| crystal | system | functional | remark | vertical (+1 → 0) level relative to the valence band maximum of 4H-SiC [eV] | lattice relaxation energy following the vertical +1 → 0 transition [eV] | vertical (0 → +1) level relative to the valence band maximum of 4H-SiC [eV] | lattice relaxation energy following the vertical 0 → +1 transition [eV] | ΔQ (+1/0) [amu^½ Å] |
|---|---|---|---|---|---|---|---|---|
| Si vacancy near the SiO2/SiC (4H) interface on the polar faces, structure model 3 | 3.2 Å into the 4H-SiC from interface 1, the Si face, (0001), of 4H-SiC against SiO2, at a site bonded to 4 C | HSE06 | one site in one model; the defect moves or rebonds away from this site; a broken-symmetry spin state; this method missed its lab check | 2.31 | 0.52 | 1.33 | 0.47 | 2.3 |